First-principles data

With PBE, we obtain for hexagonal BaCd3In2 (P6/mmm, #191) a magnetic moment per atom of 0.00 μ_B/atom.
With r2SCAN+rVV10, we obtain for tetragonal Y2MgRuCl (P4/nmm, #129) (remark: the magnetic order is undecided) a magnetic moment per atom of 0.04 μ_B/atom.
With r2SCAN+D4, we obtain for orthorhombic zirconium chloride (Cmmm, #65) a magnetic moment per atom of 0.00 μ_B/atom.
With r2SCAN, we obtain for hexagonal YSc2SbTe2 (P63/mmc, #194) a magnetic moment per atom of 0.00 μ_B/atom.
With r2SCAN+rVV10, we obtain for tetragonal K2BaCl4 (I4/mmm, #139) a magnetic moment per atom of 0.00 μ_B/atom.
With r2SCAN, we obtain for trigonal CsNa2TaO4 (P3121, #152) a magnetic moment per atom of 0.00 μ_B/atom.
With r2SCAN, we obtain for Ta3Sb2 (R-3m) a magnetic moment per atom of 0.00 μ_B/atom.
With r2SCAN+rVV10, we obtain for monoclinic molybdic anhydride (C2, #5) a magnetic moment per atom of 0.00 μ_B/atom.
With r2SCAN+rVV10, we obtain for triclinic MgGa2Te2Se2 (P1, #1) a magnetic moment per atom of 0.00 μ_B/atom.
With r2SCAN, we obtain for tetragonal K4BaP2Se (I4/mcm, #140) a magnetic moment per atom of 0.00 μ_B/atom.
Calculations on defect chalcopyrite magnesium gallium selenide with r2SCAN+rVV10 yield a magnetic moment per atom of 0.00 μ_B/atom.
With PBE, we obtain for ZrOs2 (I4/mmm) a magnetic moment per atom of 0.00 μ_B/atom.
Calculations on rhombohedral LuMg2SbO6 (R3, #146) with r2SCAN yield a magnetic moment per atom of 0.00 μ_B/atom.
Calculations on monoclinic TlNbTeO5 (Cc, #9) with r2SCAN+rVV10 yield a magnetic moment per atom of 0.00 μ_B/atom.
With r2SCAN+rVV10, we obtain for orthorhombic Ac2NiPo6 (Amm2, #38) a magnetic moment per atom of 0.00 μ_B/atom.
Calculations on monoclinic LiBa2AlS4 (P21/m, #11) with r2SCAN+rVV10 yield a magnetic moment per atom of 0.00 μ_B/atom.
Calculations on trigonal Tl3BiAs2 (P3m1, #156) with r2SCAN yield a magnetic moment per atom of 0.00 μ_B/atom.
With r2SCAN+rVV10, we obtain for tetragonal Cu2ZnCl4 (I-42m, #121) a magnetic moment per atom of 0.00 μ_B/atom.
Calculations on Rb2Nb4O5F2 (I4/mmm) with PBEsol yield a magnetic moment per atom of 0.00 μ_B/atom.
Calculations on hexagonal Na2PdGa (P63/mmc, #194) with r2SCAN yield a magnetic moment per atom of 0.00 μ_B/atom.
Calculations on SrNb2S4 (Imm2) with r2SCAN yield a magnetic moment per atom of 0.00 μ_B/atom.
With r2SCAN+rVV10, we obtain for orthorhombic diindium trisulfide (Fddd, #70) a magnetic moment per atom of 0.00 μ_B/atom.
With r2SCAN, we obtain for tetragonal FeRh4Ir (P4/mmm, #123) a magnetic moment per atom of 0.00 μ_B/atom.
Calculations on orthorhombic indium oxide bromide (Pmmn, #59) with r2SCAN+rVV10 yield a magnetic moment per atom of 0.00 μ_B/atom.
Calculations on SrSn2BrF5 (P4mm) with r2SCAN+rVV10 yield a magnetic moment per atom of 0.00 μ_B/atom.
With r2SCAN+D4, we obtain for orthorhombic CuC4N3 (Pmn21, #31) a magnetic moment per atom of 0.00 μ_B/atom.
Calculations on rhombohedral NaZnP (R3m, #160) with r2SCAN+rVV10 yield a magnetic moment per atom of 0.00 μ_B/atom.
With r2SCAN, we obtain for tetragonal Ag2PbI4 (I422, #97) a magnetic moment per atom of 0.00 μ_B/atom.
Calculations on tetragonal KAuBr2 (I-42m, #121) with r2SCAN+rVV10 yield a magnetic moment per atom of 0.00 μ_B/atom.
With r2SCAN, we obtain for orthorhombic K2Ga2As2O7 (Imm2, #44) a magnetic moment per atom of 0.00 μ_B/atom.
With r2SCAN, we obtain for trigonal Ba2AsH (P-3m1, #164) a magnetic moment per atom of 0.00 μ_B/atom.
Calculations on tetragonal Cs2MgI2Cl2 (I4/mmm, #139) with r2SCAN+rVV10 yield a magnetic moment per atom of 0.00 μ_B/atom.